Computed values

## K3TlF4 (space group Fmm2)
r2SCAN results
mean electron mass: 0.95 m_e

## Ba2MgH6 (space group P-3m1)
r2SCAN results
mean electron mass: 0.42 m_e

## KMnSb (space group P4/nmm)
r2SCAN+rVV10 results
mean electron mass: 1.35 m_e

## CsAu3Se2 (space group P-3m1)
r2SCAN+rVV10 results
mean electron mass: 0.35 m_e

## Na2SrSbH (space group P42/mmc)
r2SCAN+rVV10 results
mean electron mass: 0.38 m_e

## Cs2TlBiBr6 (space group Fm-3m)
r2SCAN+rVV10 results
mean electron mass: 0.29 m_e

## ordered GaI0.5Br0.5 (space group P-1)
r2SCAN+D4 results
mean electron mass: 0.20 m_e

## Te3Cl2 (space group P21/c)
r2SCAN+rVV10 results
mean electron mass: 1.63 m_e

## LiAs (space group P21/c)
r2SCAN results
mean electron mass: 0.58 m_e

## NbSe2Br2 (space group C2/m)
r2SCAN+D4 results
mean electron mass: 1.06 m_e

## Hg3As4O12 (space group P-31m)
r2SCAN results
mean electron mass: 0.23 m_e

## MgS (space group P63/mmc)
r2SCAN+rVV10 results
mean electron mass: 0.33 m_e